Computed values

At the r2SCAN on HSE06 geometries level, a Si_B-Si_B pair in c-boron nitride (charge +1, spin 1/2, about C2v symmetry, nucleus: N with 4 B at 1.53 to 1.57 Å, 3.92 Å from the atom with the most spin, mean of 2 alike) shows a ¹⁴N nuclear quadrupole coupling constant of -0.27 MHz and an integrated spin magnetization in the atom's Voronoi volume of 0.006 electrons.
According to PBEsol on HSE06 geometries, Li_Al in aluminium nitride (charge -1, spin 1/2, about C3v symmetry, nucleus: N with 3 Al at 1.82 to 1.85 Å and 1 Li at 1.95 Å, 3.34 Å from the atom with the most spin, mean of 3 alike) (remark: the sign means little, as η is near 1) has a ¹⁴N nuclear quadrupole coupling constant of -0.46 MHz.